Mn3Fe3Si2 (space group P-6m2) by PBEsol -> average DOS within approximately ±0.4 eV of the Fermi level 1.096 states/eV per atom, degree of spin polarisation around E$_{F}$ -2.55 %, largest atomic spin magnetic moment 1.444 Bohr magnetons
LiFeAs (space group P4/nmm) by PBE (remark: doubtful) -> average DOS within approximately ±0.4 eV of the Fermi level 0.608 states/eV per atom
tin carbide (space group P3m1), oxygen substituting for carbon (O$_{\mathrm{C}}$) (site 1 of 3), 1 in 12 by PW91 -> average DOS within approximately ±0.4 eV of the Fermi level 0.132 states/eV per atom
Hf$_{3}$ZrCN$_{3}$ (space group I4mm), neutral carbon vacancy defect (v$_{\mathrm{C}}$), 32-atom cell by PBE -> average DOS within approximately ±0.4 eV of the Fermi level 0.310 states/eV per atom
La$_{2}$NP (space group R$\bar{3}$m), praseodymium substituting for lanthanum (Pr$_{\mathrm{La}}$), 1 in 14 by PBE -> average DOS within approximately ±0.4 eV of the Fermi level 0.276 states/eV per atom, degree of spin polarisation around E$_{F}$ 50.02 %, net spin magnetization integrated over the cell 1.474 Bohr magnetons, largest atomic spin magnetic moment 1.550 Bohr magnetons
Ni3Fe (space group Cmmm), Cu substituting for Ni (next to 2 Fe and 10 Ni), 16.7% Cu by PBE -> average DOS within approximately ±0.4 eV of the Fermi level 0.976 states/eV per atom, degree of spin polarisation around E$_{F}$ -56.05 %, net spin magnetization integrated over the cell 8.182 Bohr magnetons, largest atomic spin magnetic moment 2.660 Bohr magnetons
Li$_{5}$Bi (space group R32), neutral lithium vacancy defect (v$_{\mathrm{Li}}$) (next to 3 Bi and 9 Li), 24-atom cell by PBEsol -> average DOS within approximately ±0.4 eV of the Fermi level 0.379 states/eV per atom
HfNbCN (space group P4/mmm), phosphorus substituting for carbon (P$_{\mathrm{C}}$), 25% P by revPBE -> average DOS within approximately ±0.4 eV of the Fermi level 0.286 states/eV per atom
CoNi2S4 (space group Fddd) by RPBE -> average DOS within approximately ±0.4 eV of the Fermi level 0.511 states/eV per atom
Ba$_{2}$BiSbO$_{6}$ (space group P4/mmm) by PBEsol (remark: doubtful) -> average DOS within approximately ±0.4 eV of the Fermi level 0.140 states/eV per atom
Ta$_{2}$W$_{3}$Ge$_{2}$Si$_{8}$ (space group Fmm2), bismuth substituting for germanium (Bi$_{\mathrm{Ge}}$), 25% Bi by PBEsol -> average DOS within approximately ±0.4 eV of the Fermi level 0.261 states/eV per atom
RuCuAl$_{4}$ (space group R$\bar{3}$m), neutral antisite aluminum on the ruthenium sublattice (Al$_{\mathrm{Ru}}$), 24-atom cell by LDA -> average DOS within approximately ±0.4 eV of the Fermi level 0.403 states/eV per atom
Ni$_{3}$In$_{2}$S$_{2}$ (space group R$\bar{3}$m), cadmium substituting for indium (Cd$_{\mathrm{In}}$) (6-fold site), 1 in 8 by PBE -> average DOS within approximately ±0.4 eV of the Fermi level 0.478 states/eV per atom
Li$_{3}$Au (space group Fm$\bar{3}$m), gallium substituting for lithium (Ga$_{\mathrm{Li}}$) (next to 8 Li), 1 in 24 by PBEsol -> average DOS within approximately ±0.4 eV of the Fermi level 0.331 states/eV per atom
NbWCSi (space group Pmm2) by r2SCAN+rVV10 -> average DOS within approximately ±0.4 eV of the Fermi level 0.413 states/eV per atom
Ga$_{6}$PAs$_{3}$Sb$_{2}$ (space group Cm), sulfur substituting for arsenic (S$_{\mathrm{As}}$) (6-fold site), 8.33% S by PBEsol -> average DOS within approximately ±0.4 eV of the Fermi level 0.317 states/eV per atom